Computed values

* CdHgSTe in P3m1, (11-20) slab, d_slab = 6.7 Å: PBE surface formation energy 0.11 J m-2
* Ga2AlAs3 in P3m1, (11-20) slab, d_slab = 8.0 Å: r2SCAN surface formation energy 0.76 J m-2
* Ti2NO in R-3m, (11-20) slab, d_slab = 4.5 Å: PBEsol surface formation energy 2.54 J m-2
* SrFe2As2 in I4/mmm, (101) surface, 11.3 Å film: LDA (remark: doubtful: it includes the strain energy of another functional's geometry) surface formation energy 1.59 J m-2
* TiTaSi4 in F222, (110) slab, d_slab = 8.3 Å: PBE surface formation energy 2.39 J m-2
* epsilon-AuSn2, (001) slab, d_slab = 5.9 Å: PET-OMAD-S (machine-learned potential) surface formation energy 0.51 J m-2
* wurtzite indium(III) nitride, (10-10) slab, d_slab = 9.2 Å: PBEsol surface formation energy 1.35 J m-2
* ferrous selenide in P6_3/mmc, (10-10) slab, d_slab = 12.9 Å: PBEsol surface formation energy 0.81 J m-2
* InBSb2 in P3m1, (11-20) slab, d_slab = 6.1 Å: PBEsol surface formation energy 0.11 J m-2
* LiGdSe2 in R-3m, (11-20) surface, 4.1 Å film: PBEsol surface formation energy 0.66 J m-2
* NiCu6 in C2/m, (100) slab, d_slab = 4.2 Å: EAM (force field) surface formation energy 2.29 J m-2
* TiAl2 in Cmcm, (001) slab, d_slab = 5.6 Å: PBEsol surface formation energy 1.86 J m-2
* Co2C in Pnnm, (100) surface, 4.3 Å film: r2SCAN (remark: doubtful: it includes the strain energy of another functional's geometry) surface formation energy 2.26 J m-2
* rock-salt sodium fluoride in Fm-3m, (001) slab, d_slab = 6.8 Å: LDA surface formation energy 0.40 J m-2
* cubic palladium diselenide, (010) slab, d_slab = 12.5 Å: LDA (remark: doubtful: it includes the strain energy of another functional's geometry) surface formation energy 0.62 J m-2
* BaSrF2Cl2 in Imma, (110) slab, d_slab = 8.6 Å: PBE surface formation energy 0.36 J m-2